Simulation summary

Q: What does time-dependent r2SCAN give for tetragonal RhIr4 [I4/m, tetragonal]?
A: The TDDFT principal electron energy-loss peak position is 33.9 eV.

Q: What does time-dependent r2SCAN give for Si3C4P [P-43m]?
A: The TDDFT principal electron energy-loss peak position is 23.1 eV.

Q: What does time-dependent r2SCAN give for cubic Os2VSi [Fm-3m, cubic]?
A: The TDDFT principal electron energy-loss peak position is 27.2 eV.

Task: estimate the time-dependent r2SCAN result for hexagonal Re6RuOs [P-6m2, hexagonal].
Answer: TDDFT principal electron energy-loss peak position 29.4 eV

Q: What does time-dependent r2SCAN give for Li2Mn2N3 [C2/m]?
A: The TDDFT principal electron energy-loss peak position is 21.9 eV.

Task: estimate the time-dependent r2SCAN result for Ce3MnC3 [Cmcm].
Answer: TDDFT principal electron energy-loss peak position 31.4 eV

Q: What does time-dependent r2SCAN give for tetragonal Ag2BeGeS4 [I-4, tetragonal]?
A: The TDDFT principal electron energy-loss peak position is 19.3 eV.

Task: estimate the time-dependent LDA result for LaS [P63/mmc].
Answer: TDDFT principal electron energy-loss peak position 26.6 eV

Q: What does time-dependent r2SCAN give for orthorhombic Re2OsIr [Pmm2, orthorhombic]?
A: The TDDFT principal electron energy-loss peak position is 30.4 eV.

Task: estimate the time-dependent r2SCAN result for tetragonal AlP [P4_2/mnm, tetragonal].
Answer: TDDFT principal electron energy-loss peak position 16.6 eV

Q: What does time-dependent r2SCAN give for tetragonal K13Sr6O6 [P4/mmm, tetragonal]?
A: The TDDFT principal electron energy-loss peak position is 2.8 eV.

Q: What does time-dependent r2SCAN give for wurtzite SiC?
A: The TDDFT principal electron energy-loss peak position is 22.6 eV.

Task: estimate the time-dependent r2SCAN result for WIrB4 [Pmma].
Answer: TDDFT principal electron energy-loss peak position 26.6 eV

Task: estimate the time-dependent r2SCAN result for orthorhombic LuYMgS4 [Imma, orthorhombic].
Answer: TDDFT principal electron energy-loss peak position 18.2 eV

Task: estimate the time-dependent r2SCAN result for γ-LiBO2.
Answer: TDDFT principal electron energy-loss peak position 26.1 eV

Q: What does time-dependent r2SCAN give for Sr2Al3 [Fdd2]?
A: The TDDFT principal electron energy-loss peak position is 12.0 eV.

Task: estimate the time-dependent r2SCAN result for hexagonal AlS [P6_3/mmc, hexagonal].
Answer: TDDFT principal electron energy-loss peak position 17.3 eV

Task: estimate the time-dependent r2SCAN result for hexagonal OsTc7N4 [P6_3/mmc, hexagonal].
Answer: TDDFT principal electron energy-loss peak position 30.4 eV

Q: What does time-dependent r2SCAN give for rhombohedral InS9 [R-3, rhombohedral]?
A: The TDDFT principal electron energy-loss peak position is 20.0 eV.

Task: estimate the time-dependent LDA result for tetragonal LiAl5S8 [P-4, tetragonal].
Answer: TDDFT principal electron energy-loss peak position 18.4 eV

Q: What does time-dependent r2SCAN give for Tc2Os3C [P-3m1]?
A: The TDDFT principal electron energy-loss peak position is 30.6 eV.

Q: What does time-dependent LDA give for tetragonal Li2AcAlS4 [I-42m, tetragonal]?
A: The TDDFT principal electron energy-loss peak position is 19.1 eV.

Q: What does time-dependent r2SCAN give for orthorhombic LiAlSiS4 [I222, orthorhombic]?
A: The TDDFT principal electron energy-loss peak position is 18.3 eV.

Task: estimate the time-dependent r2SCAN result for tetragonal Na2LaAlS4 [I-42m, tetragonal].
Answer: TDDFT principal electron energy-loss peak position 16.7 eV

Q: What does time-dependent r2SCAN give for tetragonal Li2MgThS4 [I-42m, tetragonal]?
A: The TDDFT principal electron energy-loss peak position is 18.2 eV.

Task: estimate the time-dependent r2SCAN result for monoclinic Li5Si2B12 [P2_1/m, monoclinic].
Answer: TDDFT principal electron energy-loss peak position 19.0 eV

Q: What does time-dependent r2SCAN give for rhombohedral OsTc5N3 [R3m, rhombohedral]?
A: The TDDFT principal electron energy-loss peak position is 30.6 eV.

Q: What does time-dependent r2SCAN give for orthorhombic LiSi11B6 [Pmna, orthorhombic]?
A: The TDDFT principal electron energy-loss peak position is 17.8 eV.

Task: estimate the time-dependent r2SCAN result for hexagonal Re6OsIr [P-6m2, hexagonal].
Answer: TDDFT principal electron energy-loss peak position 29.3 eV

Task: estimate the time-dependent r2SCAN result for cubic W6RuPt [Pm-3, cubic].
Answer: TDDFT principal electron energy-loss peak position 26.5 eV

Q: What does time-dependent r2SCAN give for RuIrSi [Pnma]?
A: The TDDFT principal electron energy-loss peak position is 27.9 eV.

Task: estimate the time-dependent LDA result for orthorhombic LiRu7N [Imm2, orthorhombic].
Answer: TDDFT principal electron energy-loss peak position 30.1 eV